{"formula": "Ti₂NbSi", "sg": "P4₂/n", "xc": "r²SCAN", "V/N [A^3/atom]": 16.5}
{"formula": "Pd₃TlH", "sg": "Pm3̄m", "xc": "r²SCAN", "V/N [A^3/atom]": 13.7}
{"formula": "Hf3ZrN2", "sg": "C2/m", "xc": "r²SCAN", "V/N [A^3/atom]": 15.7}
{"formula": "AgScP2Se6", "sg": "P-31c", "xc": "r²SCAN+D4", "V/N [A^3/atom]": 24.5}